We ran r2SCAN on La2 P1 Pd2 Sb1 [P6̄m2, No. 187] and found that its interband ε2 (3 eV) is 12 and its interband ε2 (5 eV) is 7.4.
When VW2Cr [P4/mmm] is calculated with r2SCAN, the volume is 14.0 Å³/atom.
When Sm2OS2 [P21/c] is calculated with r2SCAN, the hole mass (at 11° from c) is 0.50 m_e, the hole mass (along b) is 2.8 m_e and the hole mass (at 11° from the normal to the bc plane) is 3.3 m_e.
We ran r2SCAN+rVV10 on Cd1 Cl5 In1 Mg1 [C2/c, No. 15] and found that its mean Bader basin volume (Mg) is 5.6 Å³, its mean Bader basin volume (Cd) is 19.6 Å³, its mean Bader basin volume (In) is 30.4 Å³ and its mean Bader basin volume (Cl) is 31.2 Å³.